DFT results

Crystal & Case & Functional & Remark & Change in the surface-normal dipole moment per cell on adsorption, positive if its positive end is on the vacuum side [e Å] & Adsorption-energy ZPE correction [eV] & Harmonic adsorption entropy at 250 °C and 1 bar [J/(mol K)] \\
\hline
SiOCH, modeled as methylated amorphous SiO$_{2}$ with 2.8 Si-CH$_{3}$ and 1.4 OH per nm² & bis(cyclopentadienyl)dihydridomolybdenum adsorbed, surface cell area 1.45 nm² & r2SCAN+rVV10 & one patch of a glass that a learned potential made; the slab may have a lower form & 0.34 & 0.04 & -177 \\